r2SCAN+rVV10 gives melt-quenched amorphous Ta2O5–TiO2–Nb2O5 (35.2 mol% Ta2O5, 59.2 mol% TiO2, 5.6 mol% Nb2O5) (remark: a learned potential made the glass) a mean Born charge (Nb) of 6.31 e, a mean Born charge (O) of -2.58 e, a mean Born charge (Ta) of 6.52 e and a mean Born charge (Ti) of 5.10 e. r2SCAN+rVV10 gives amorphous Si61Al15Mg13B11 oxynitride with 45% N (remark: a learned potential made the glass) a mean Born charge (Al) of 2.70 e, a mean Born charge (B) of 1.97 e, a mean Born charge (Mg) of 2.09 e, a mean Born charge (N) of -2.18 e, a mean Born charge (O) of -1.86 e and a mean Born charge (Si) of 3.19 e. r2SCAN+rVV10 gives amorphous Si81Zr19 oxide (remark: a learned potential made the glass) a mean Born charge (O) of -1.76 e, a mean Born charge (Si) of 3.36 e and a mean Born charge (Zr) of 4.23 e. r2SCAN+rVV10 gives melt-quenched amorphous In2O3–Al2O3 (60 mol% In2O3, 40 mol% Al2O3) (remark: a learned potential made the glass) a mean Born charge (Al) of 2.77 e, a mean Born charge (In) of 3.20 e and a mean Born charge (O) of -2.02 e. r2SCAN+rVV10 gives melt-quenched amorphous In2O3–Ga2O3–HfO2 (49.5 mol% In2O3, 33.9 mol% Ga2O3, 16.5 mol% HfO2) (remark: a learned potential made the glass) a mean Born charge (Ga) of 2.99 e, a mean Born charge (Hf) of 4.86 e, a mean Born charge (In) of 3.26 e and a mean Born charge (O) of -2.14 e. r2SCAN+rVV10 gives melt-quenched amorphous ZnO–Ga2O3–SiO2 (69 mol% ZnO, 19 mol% Ga2O3, 11.9 mol% SiO2) (remark: a learned potential made the glass) a mean Born charge (Ga) of 2.84 e, a mean Born charge (O) of -1.94 e, a mean Born charge (Si) of 3.22 e and a mean Born charge (Zn) of 2.09 e. r2SCAN+rVV10 gives melt-quenched amorphous In2O3–SiO2–WO3 (35.1 mol% In2O3, 37.8 mol% SiO2, 27 mol% WO3) (remark: a learned potential made the glass) a mean Born charge (In) of 3.39 e, a mean Born charge (O) of -1.89 e, a mean Born charge (Si) of 3.36 e and a mean Born charge (W) of 4.94 e. r2SCAN+rVV10 predicts that melt-quenched amorphous As8Sb18Te47Se27 (at.%) (remark: a learned potential made the glass) has a mean Born charge (As) of 1.77 e, a mean Born charge (Sb) of 3.28 e, a mean Born charge (Se) of -2.01 e and a mean Born charge (Te) of -0.42 e. r2SCAN+rVV10 predicts that melt-quenched amorphous Ge20Sb5Te27S48 (at.%) (remark: a learned potential made the glass) has a mean Born charge (Ge) of 2.70 e, a mean Born charge (S) of -1.48 e, a mean Born charge (Sb) of 2.55 e and a mean Born charge (Te) of 0.15 e. r2SCAN+rVV10 predicts that melt-quenched amorphous As19Se81 (at.%) (remark: a learned potential made the glass) has a mean Born charge (As) of 1.72 e and a mean Born charge (Se) of -0.39 e. r2SCAN+rVV10 gives melt-quenched amorphous Ta2O5–TiO2 (53.8 mol% Ta2O5, 46.2 mol% TiO2) (remark: a learned potential made the glass) a mean Born charge (O) of -2.55 e, a mean Born charge (Ta) of 6.38 e and a mean Born charge (Ti) of 5.11 e. r2SCAN+rVV10 gives melt-quenched amorphous Ge18Sb20Se62 (at.%) (remark: a learned potential made the glass) a mean Born charge (Ge) of 2.50 e, a mean Born charge (Sb) of 2.91 e and a mean Born charge (Se) of -1.66 e. r2SCAN+rVV10 gives melt-quenched amorphous As29Te18Se53 (at.%) (remark: a learned potential made the glass) a mean Born charge (As) of 1.80 e, a mean Born charge (Se) of -1.14 e and a mean Born charge (Te) of 0.51 e. r2SCAN+rVV10 gives melt-quenched amorphous SiO0.46N1.03 (remark: a learned potential made the glass) a mean Born charge (N) of -2.29 e, a mean Born charge (O) of -1.94 e and a mean Born charge (Si) of 3.24 e. r2SCAN+rVV10 gives melt-quenched amorphous ZrO2–TiO2 (51 mol% ZrO2, 49 mol% TiO2) (remark: a learned potential made the glass) a mean Born charge (O) of -2.61 e, a mean Born charge (Ti) of 5.02 e and a mean Born charge (Zr) of 5.42 e. r2SCAN+rVV10 gives melt-quenched amorphous HfO2–SiO2–ZrO2–Al2O3 (50.5 mol% HfO2, 26.3 mol% SiO2, 17.9 mol% ZrO2, 5.3 mol% Al2O3) (remark: a learned potential made the glass) a mean Born charge (Al) of 3.02 e, a mean Born charge (Hf) of 4.76 e, a mean Born charge (O) of -2.21 e, a mean Born charge (Si) of 3.52 e and a mean Born charge (Zr) of 4.88 e. r2SCAN+rVV10 predicts that melt-quenched amorphous B2O3–CaO (52.7 mol% B2O3, 47.3 mol% CaO) (remark: a learned potential made the glass) has a mean Born charge (B) of 2.19 e, a mean Born charge (Ca) of 2.38 e and a mean Born charge (O) of -1.68 e. r2SCAN+rVV10 gives melt-quenched amorphous HfO2–Ta2O5–TeO2 (45.2 mol% HfO2, 13 mol% Ta2O5, 41.8 mol% TeO2) (remark: a learned potential made the glass) a mean Born charge (Hf) of 5.16 e, a mean Born charge (O) of -2.35 e, a mean Born charge (Ta) of 5.98 e and a mean Born charge (Te) of 4.21 e. r2SCAN+rVV10 predicts that melt-quenched amorphous As33Se43S24 (at.%) (remark: a learned potential made the glass) has a mean Born charge (As) of 1.82 e, a mean Born charge (S) of -1.13 e and a mean Born charge (Se) of -0.76 e. r2SCAN+rVV10 gives melt-quenched amorphous Ta2O5–Sc2O3–TiO2–La2O3 (52.2 mol% Ta2O5, 20.4 mol% Sc2O3, 23 mol% TiO2, 4.4 mol% La2O3) (remark: a learned potential made the glass) a mean Born charge (La) of 4.56 e, a mean Born charge (O) of -2.48 e, a mean Born charge (Sc) of 4.12 e, a mean Born charge (Ta) of 5.97 e and a mean Born charge (Ti) of 4.88 e. r2SCAN+rVV10 gives melt-quenched amorphous Al2O3–B2O3 (71 mol% Al2O3, 29 mol% B2O3) (remark: a learned potential made the glass) a mean Born charge (Al) of 2.80 e, a mean Born charge (B) of 2.24 e and a mean Born charge (O) of -1.76 e. r2SCAN+rVV10 gives melt-quenched amorphous HfO2–Al2O3–La2O3–ZrO2 (57.9 mol% HfO2, 16.4 mol% Al2O3, 9.4 mol% La2O3, 16.4 mol% ZrO2) (remark: a learned potential made the glass) a mean Born charge (Al) of 2.96 e, a mean Born charge (Hf) of 4.84 e, a mean Born charge (La) of 4.22 e, a mean Born charge (O) of -2.38 e and a mean Born charge (Zr) of 4.94 e. r2SCAN+rVV10 predicts that melt-quenched amorphous Ge24As10Te42Se24 (at.%) (remark: a learned potential made the glass) has a mean Born charge (As) of 1.05 e, a mean Born charge (Ge) of 2.27 e, a mean Born charge (Se) of -1.59 e and a mean Born charge (Te) of -0.57 e. r2SCAN+rVV10 gives melt-quenched amorphous SiO2–CaO–MgO (55 mol% SiO2, 36 mol% CaO, 9 mol% MgO) (remark: a learned potential made the glass) a mean Born charge (Ca) of 2.35 e, a mean Born charge (Mg) of 1.99 e, a mean Born charge (O) of -1.74 e and a mean Born charge (Si) of 3.05 e. r2SCAN+rVV10 gives melt-quenched amorphous TiO2–Al2O3–La2O3 (77.3 mol% TiO2, 12.3 mol% Al2O3, 10.4 mol% La2O3) (remark: a learned potential made the glass) a mean Born charge (Al) of 3.18 e, a mean Born charge (La) of 4.44 e, a mean Born charge (O) of -2.45 e and a mean Born charge (Ti) of 4.88 e. r2SCAN+rVV10 gives melt-quenched amorphous SiO2–Y2O3–CaO (67.1 mol% SiO2, 22 mol% Y2O3, 11 mol% CaO) (remark: a learned potential made the glass) a mean Born charge (Ca) of 2.43 e, a mean Born charge (O) of -1.89 e, a mean Born charge (Si) of 3.15 e and a mean Born charge (Y) of 3.65 e. r2SCAN+rVV10 gives melt-quenched amorphous HfO2-SiO2 (molar ratio 95:5) (remark: a learned potential made the glass) a mean Born charge (Hf) of 4.97 e, a mean Born charge (O) of -2.45 e and a mean Born charge (Si) of 3.71 e. r2SCAN+rVV10 gives melt-quenched amorphous Ge7Sb32Se61 (at.%) (remark: a learned potential made the glass) a mean Born charge (Ge) of 2.60 e, a mean Born charge (Sb) of 3.07 e and a mean Born charge (Se) of -1.90 e. r2SCAN+rVV10 predicts that melt-quenched amorphous In2O3–SiO2–MgO (73.9 mol% In2O3, 13.9 mol% SiO2, 12.2 mol% MgO) (remark: a learned potential made the glass) has a mean Born charge (In) of 3.21 e, a mean Born charge (Mg) of 2.06 e, a mean Born charge (O) of -2.08 e and a mean Born charge (Si) of 3.26 e. r2SCAN+rVV10 predicts that melt-quenched amorphous Al0.63Hf0.15Zr0.15Y0.07O0.82N0.55 (remark: a learned potential made the glass) has a mean Born charge (Al) of 2.74 e, a mean Born charge (Hf) of 4.46 e, a mean Born charge (N) of -2.68 e, a mean Born charge (O) of -2.26 e, a mean Born charge (Y) of 3.80 e and a mean Born charge (Zr) of 4.56 e. r2SCAN+rVV10 gives amorphous B70Al30 oxynitride with 32% N (remark: a learned potential made the glass) a mean Born charge (Al) of 2.77 e, a mean Born charge (B) of 2.11 e, a mean Born charge (N) of -1.96 e and a mean Born charge (O) of -1.71 e. r2SCAN+rVV10 predicts that melt-quenched amorphous La0.61Al0.29Ba0.1O0.87N0.39 (remark: a learned potential made the glass) has a mean Born charge (Al) of 2.45 e, a mean Born charge (Ba) of 2.74 e, a mean Born charge (La) of 3.95 e, a mean Born charge (N) of -3.03 e and a mean Born charge (O) of -2.56 e.